First-principles data

| crystal | space group | theory | remark | ΔH_mix relative to ZnS (F-43m) and CdS (F-43m) [meV per atom] |
|---|---|---|---|---|
| ZnCd3S4 | P-43m | DFT (LDA) | doubtful: it includes the strain energy of another functional's geometry | 9.804 |
| CdZn3S4 | #215 | Stillinger-Weber (force field) | - | 9.970 |